## double perovskite La2ZnRhO6
r2SCAN results
root-mean-square displacement of La along one axis at 298 K: 0.076 Å
root-mean-square displacement of Zn along one axis at 298 K: 0.074 Å
root-mean-square displacement of Rh along one axis at 298 K: 0.057 Å
root-mean-square displacement of O along one axis at 298 K: 0.087 Å

## NiGaAlO4 [Imma, No. 74]
r2SCAN+U results
root-mean-square displacement of Ni along one axis at 298 K: 0.058 Å
root-mean-square displacement of Ga along one axis at 298 K: 0.056 Å
root-mean-square displacement of Al along one axis at 298 K: 0.059 Å
root-mean-square displacement of O along one axis at 298 K: 0.063 Å

## Ba2Cu(PO4)2 [C2/m]
r2SCAN results
root-mean-square displacement of Ba along one axis at 298 K: 0.091 Å
root-mean-square displacement of Cu along one axis at 298 K: 0.085 Å
root-mean-square displacement of P along one axis at 298 K: 0.084 Å
root-mean-square displacement of O along one axis at 298 K: 0.109 Å

## TaRu7 [P-6m2, No. 187]
r2SCAN results
root-mean-square displacement of Ta along one axis at 298 K: 0.055 Å
root-mean-square displacement of Ru along one axis at 298 K: 0.054 Å

## BaIn2O4 [P21/m, No. 11]
r2SCAN results
root-mean-square displacement of Ba along one axis at 298 K: 0.086 Å
root-mean-square displacement of In along one axis at 298 K: 0.069 Å
root-mean-square displacement of O along one axis at 298 K: 0.084 Å

## Cs2Pd3Se4 [Fmmm, No. 69]
r2SCAN+rVV10 results
root-mean-square displacement of Cs along one axis at 298 K: 0.156 Å
root-mean-square displacement of Pd along one axis at 298 K: 0.130 Å
root-mean-square displacement of Se along one axis at 298 K: 0.137 Å

## Mn2FeNbO6 [R3, No. 146]
r2SCAN+U results
root-mean-square displacement of Mn along one axis at 298 K: 0.082 Å
root-mean-square displacement of Fe along one axis at 298 K: 0.069 Å
root-mean-square displacement of Nb along one axis at 298 K: 0.063 Å
root-mean-square displacement of O along one axis at 298 K: 0.080 Å

## Sc3InN2 [P63/mmc, No. 194]
r2SCAN results
root-mean-square displacement of Sc along one axis at 298 K: 0.060 Å
root-mean-square displacement of In along one axis at 298 K: 0.087 Å
root-mean-square displacement of N along one axis at 298 K: 0.066 Å

## alpha-ZnP2 [P43212]
r2SCAN results
root-mean-square displacement of Zn along one axis at 298 K: 0.091 Å
root-mean-square displacement of P along one axis at 298 K: 0.080 Å

## Ba3Mg2Cu2Sb4 [P-3m1, No. 164]
r2SCAN+rVV10 results
root-mean-square displacement of Ba along one axis at 298 K: 0.102 Å
root-mean-square displacement of Mg along one axis at 298 K: 0.109 Å
root-mean-square displacement of Cu along one axis at 298 K: 0.114 Å
root-mean-square displacement of Sb along one axis at 298 K: 0.094 Å

## Cu2CoO3 [Pmmn, No. 59]
r2SCAN+U results
root-mean-square displacement of Cu along one axis at 298 K: 0.081 Å
root-mean-square displacement of Co along one axis at 298 K: 0.082 Å
root-mean-square displacement of O along one axis at 298 K: 0.086 Å

## Ca3Ga2Ge3O12 garnet
r2SCAN results
root-mean-square displacement of Ca along one axis at 298 K: 0.074 Å
root-mean-square displacement of Ga along one axis at 298 K: 0.062 Å
root-mean-square displacement of Ge along one axis at 298 K: 0.057 Å
root-mean-square displacement of O along one axis at 298 K: 0.073 Å

## CaZn2Al2 [I4/mmm]
r2SCAN results
root-mean-square displacement of Ca along one axis at 298 K: 0.097 Å
root-mean-square displacement of Zn along one axis at 298 K: 0.093 Å
root-mean-square displacement of Al along one axis at 298 K: 0.091 Å

## Zn4TeSe3 [P-43m, No. 215]
r2SCAN+rVV10 results
root-mean-square displacement of Zn along one axis at 298 K: 0.117 Å
root-mean-square displacement of Te along one axis at 298 K: 0.100 Å
root-mean-square displacement of Se along one axis at 298 K: 0.100 Å

## strontium orthogermanate [I4/mmm, No. 139]
r2SCAN results
root-mean-square displacement of Sr along one axis at 298 K: 0.071 Å
root-mean-square displacement of Ge along one axis at 298 K: 0.055 Å
root-mean-square displacement of O along one axis at 298 K: 0.078 Å

## NaV(SO4)2 [C2/m, No. 12]
r2SCAN+U results
root-mean-square displacement of Na along one axis at 298 K: 0.166 Å
root-mean-square displacement of V along one axis at 298 K: 0.094 Å
root-mean-square displacement of S along one axis at 298 K: 0.095 Å
root-mean-square displacement of O along one axis at 298 K: 0.123 Å